Calculations on a Ga dangling bond (backed by three N) near the interface of SiO2 on the polar faces of GaN (0.7 Å into the GaN from interface 1, the Ga face, (0001), of GaN against SiO2, Fermi level at the VBM of GaN, against H2 molecules) with HSE06 hybrid DFT (remark: one site in one model; not checked against measurements) yield a ΔE_f (q = +1) from the H-terminated site of -1.93 eV, a ΔE_f (q = 0) from the H-terminated site of 1.07 eV and a ΔE_f (q = -1) from the H-terminated site of 4.83 eV.

Calculations on the reaction Si-Si + HF → Si-F + H-Si of one molecule with one Si-Si bond in hydrogenated amorphous silicon, with 10% H (modelled as H12Si108) (at one 2.43 Å bond picked for a low product, with the attacked Si bonded to 4 Si, and the leaving Si to 4 Si at angles of 62°, 91° and 119° to the bond) with PBE0-D3(BJ) on r²SCAN+rVV10 geometries (remark: the same calculation in r2SCAN+rVV10 missed its lab check on reaction energies; a learned potential made the glass; some cells of the glass have a lower form) yield a reaction energy relative to the gas-phase molecule and the pristine glass (negative = exothermic) of -2.19 eV.